Computed values

CoNi5Ir2 in Pbam was studied in r²SCAN, where its site-projected magnetic moment of Co equals 2.16 μ_B and its site-projected magnetic moment of Ir equals 0.74 μ_B. C13H9NO2 in P21, #4 was studied in r2SCAN+rVV10, where its nearest-neighbour bond length d(C–H) equals 1.08 angstrom, its nearest-neighbour bond length d(C–O) equals 1.22 angstrom, its closest C–C contact distance equals 1.35 angstrom and its nearest-neighbour bond length d(C–N) equals 1.36 angstrom.